crystal  case  functional  remark  mean bond-vector displacement upon doping in cation plane 1, counted from the positive polarization face [Å]  mean bond-vector displacement upon doping in cation plane 2, counted from the positive polarization face [Å]  mean bond-vector displacement upon doping in cation plane 3, counted from the positive polarization face [Å]  mean bond-vector displacement upon doping in cation plane 4, counted from the positive polarization face [Å]  mean bond-vector displacement upon doping in cation plane 5, counted from the positive polarization face [Å]  mean bond-vector displacement upon doping in cation plane 6, counted from the positive polarization face [Å]
a free-standing (001) film of 6 cation layers cut from polar orthorhombic (Pca21) ZrO2  polar axis c, 1×2 cell, with 2 × (OH⁻ added on the positive face and H⁺ added on the negative face), doped with 1 Ge for Zr per 53 Å² cell, dopants in the outermost cation layer at the polarization's negative face  r²SCAN+rVV10  not checked against measurements  0.00  0.01  0.02  0.06  0.23  0.44